| Formula | Space group | Theory | K0 [GPa] |
|---|---|---|---|
| NaMnFeAs₂ | Cmme, No. 67 | SevenNet-0 (machine-learned potential) | 44 |
| Ba2TiSnO6 | Fm-3m | rigid-ion Morse (force field) | 159 |
| Mo₂WO₉ | Cmmm, No. 65 | GGA-PBE | 166 |
| ordered Si₀.₅Sn₀.₂₅Ge₀.₂₅ | P4/mmm, No. 123 | GGA-PBE | 72 |